{"compound": "Al2 In1 Pd9", "space_group": "Immm", "method": "AM05", "remark": "doubtful: it includes the strain energy of another functional's geometry", "mixing energy relative to Pd₃In and Pd₃Al in the I4/mmm structure [meV atom⁻¹]": 3.355}
{"compound": "Al1 In2 Pd9", "space_group": "Immm", "method": "vdW-DF-cx", "remark": "doubtful: it includes the strain energy of another functional's geometry", "mixing energy relative to Pd₃In and Pd₃Al in the I4/mmm structure [meV atom⁻¹]": 0.665}